First-principles data

We ran optB88-vdW on ordered CdSe0.2Te0.8 (space group No. 160) (remark: doubtful: it includes the strain energy of another functional's geometry) and found that its enthalpy of formation is -0.35 eV atom⁻¹.

We ran r²SCAN on calcite-type indium borate and found that its enthalpy of formation is -2.29 eV atom⁻¹.

When SrNiMnAs2 (space group I-4m2) is calculated with SevenNet-0 (machine-learned potential), the volume is 19.2 Å^3/atom.

When Ge2BiGaTe5 (space group P3m1) (P3m1 order with 30% unlike pairs) is calculated with MACE-MPA-0 (machine-learned potential) (remark: doubtful: it includes the strain energy of another functional's geometry), the E_rel (reference: P3m1 ordering, 20% unlike pairs) is 0.863 meV/atom.

We ran PBE on η-MgZn2 (space group No. 194) (remark: doubtful) and found that its electronic density of states near the Fermi level (within about 0.4 eV) is 0.269 states/eV per atom.

In experiments on Bi0.5Na0.5TiO3 (alloy, perovskite, rhombohedral, R3c), the static permittivity is 705 (ceramic, 298 K, at 100 kHz, 95% dense, LCR meter). When sodium bismuth titanate (space group No. 99) is calculated with PBE, the static ε_r is 26.3.

We ran PBE on CsLiTaNbO6 (space group No. 160) (remark: doubtful: it includes the strain energy of another functional's geometry) and found that its enthalpy of formation is -2.42 eV atom⁻¹.

When SnCdSeTe (space group Pm) (on the lattice of SnGeSeTe) is calculated with PBE (remark: doubtful), the electronic density of states near the Fermi level (within about 0.2 eV) is 0.203 states/eV per atom and the Fermi velocity averaged over the Fermi surface is 5.948 10⁵ m/s.

When Sn4Ge3Si3 (space group Imm2) is calculated with PBE, the volume is 27.5 Å^3/atom.

When HfCd2 (space group Fd-3m) (on the lattice of HfZn2) is calculated with CHGNet 0.3.0 (machine-learned potential), the shear modulus (VRH average) is 92.97 GPa, the Young's modulus (Voigt–Reuss–Hill average) is 248.4 GPa, the stiffness matrix element C11 is 343.6 GPa, the stiffness matrix element C12 is 206.5 GPa, the stiffness matrix element C44 is 114.1 GPa and the Hill-averaged Poisson ratio is 0.336.

When ordered In0.2Ga0.8Sb (space group No. 44) is calculated with SevenNet-l3i5 (machine-learned potential), the shear modulus (VRH average) is 16.33 GPa and the Young's modulus (Voigt–Reuss–Hill average) is 40.70 GPa.

We ran PBE on a two-dimensional (2D) nanosheet of ordered PbS0.5Se0.5 (-2% in-plane uniaxial strain perpendicular to the shortest lattice vector) and found that its length of lattice vector a is 4.368 Å, its b is 4.287 Å, its nearest-neighbor distance averaged over all atoms is 2.762 Å, its thickness t measured between outermost atomic centres is 2.815 Å, its shortest S–X distance (X in the first shell) is 2.706 Å and its longest S–neighbour distance in the first coordination sphere is 3.167 Å.

When In2GaTlSb4 (space group No. 6) is calculated with PBE (remark: doubtful: it includes the strain energy of another functional's geometry), the enthalpy of formation is -0.06 eV atom⁻¹.

When LiLu4AlSe8 (space group No. 216) is calculated with HSE06@PBE, the calculated smallest direct gap is 1.464 eV.

Experiment gives Hf0.5Ti0.5O2 (Pbcn) at ambient pressure a density of 7.21 g/cm³. When ordered Hf0.5Ti0.5O2 (space group No. 119) (pressurized to 5 GPa) is calculated with PBE, the length of lattice vector a is 3.888 Å, the unit cell dimension c is 9.992 Å, the calculated density is 6.383 g/cm^3, the nearest-neighbor distance averaged over all atoms is 1.981 Å, the shortest O–X distance (X in the first shell) is 1.972 Å and the longest O–neighbour distance in the first coordination sphere is 2.139 Å.

When Ti5Nb2N7 (space group No. 12) is calculated with PET-OMat-S (machine-learned potential) (remark: without LO-TO splitting), the highest-frequency Γ mode without LO–TO splitting is 596 cm-1.